Calculated properties

DFT (PBEsol) run on Fe6Pt5Ni (Immm) finished: enthalpy of formation = -0.17 eV atom⁻¹
rVV10 run on ZrWCoSi₂ (I4̄m2, tetragonal) (remark: doubtful: it includes the strain energy of another functional's geometry) finished: enthalpy of formation = -0.26 eV atom⁻¹